DFT results

Be2Sn2P3Sb (C2) by PBEsol -> average volume per atom 21.3 Å³ per atom
trigonal Al8P3Sb5 (P3m1) by r2SCAN -> average volume per atom 25.9 Å³ per atom
delta-U2Ti by PET-MAD-S 1.6 (machine-learned potential) -> average volume per atom 18.5 Å³ per atom
monoclinic Sr2RuAgZn6 (C2/m) by HSE06 -> average volume per atom 22.8 Å³ per atom